* Mg at the Σ7 (21-30)[0001] symmetric tilt grain boundary in hcp Ru, one solute atom per 0.61 nm²: RPBE (remark: the same calculation in r2SCAN missed its lab check) E_seg at the most favorable segregation site, relative to a substitutional site in bulk Ru (negative if bound) -1.58 eV
* silicon at the coincidence-lattice interface between Ru(0001) and the O-terminated (0001) face of α-quartz SiO2, substituting for Ru 0.4 Å from the interface plane, towards the SiO2, one solute atom per 0.82 nm², matched at 13:4 surface cells, rotated by 13.9°, SiO2 strained by -0.9% and -0.9%: DFT-r2SCAN (remark: not checked against measurements; an idealized interface, with no sites tried inside the SiO2; a lower, rearranged form isn't counted; the solute relaxes over 1 Å off that site) E_seg vs. substitutional solute in bulk Ru (E_seg < 0: segregation favored) -0.94 eV
* copper at the coincidence-lattice interface of ruthenium (0001) with the nitrogen-terminated (111) face of TiN, one solute atom per 1.01 nm², with TiN strained 0.3% and 0.3% to fit a 16:13 surface-cell match at 13.9° rotation: RPBE (remark: not checked against measurements; an idealized interface, with no sites tried inside the TiN) E_seg at the most favorable segregation site, relative to a substitutional site in bulk Ru (negative if bound) -0.75 eV
* Si at the coincidence interface of Ru(0001) with Si-terminated 3C-SiC(111), one solute atom per 0.76 nm², with SiC strained 1.4% and 1.4% to fit a 4:3 surface-cell match at 30° rotation: RPBE (remark: not checked against measurements; an idealized interface, with no sites tried inside the SiC) E_seg at the most favorable segregation site, relative to a substitutional site in bulk Ru (negative if bound) -0.50 eV